First-principles data

At the HSE06 hybrid DFT level, the nitrogen–lanthanum complex (NO–LaHf) in HfZrO4 (HZO) [Pc] (polar orthorhombic phase, Hf and Zr in alternate (001) planes, charge +1, spin 1/2, on the O site with 2 Hf and 2 Zr at a mean 2.19 Å, about C1 symmetry, nucleus: Hf with 6 O at 1.97 to 2.27 Å and 1 N at 2.15 Å, 2.15 Å from the atom with the most spin) (remark: this charge is never the stable one; the isotropic part lacks core polarization) shows a ¹⁷⁷Hf Fermi contact hyperfine interaction of -10.4 MHz and a ¹⁷⁷Hf anisotropic hyperfine parameter b (A∥ = a + 2b) of -0.28 MHz.

At the PBEsol on HSE06 geometries level, F on O's site next to Ti on Hf's site in monoclinic HfO2 [P21/c] (charge -1, spin 1, on the O site with 3 Hf at a mean 2.08 Å, about C1 symmetry, nucleus: Hf with 7 O at 2.07 to 2.27 Å, 3.31 Å from the atom with the most spin) (remark: hardly checked against measurements for such a metal; the isotropic part lacks core polarization) shows a ¹⁷⁷Hf Fermi contact hyperfine interaction of 4.67 MHz and a ¹⁷⁷Hf anisotropic hyperfine parameter b (A∥ = a + 2b) of 0.07 MHz.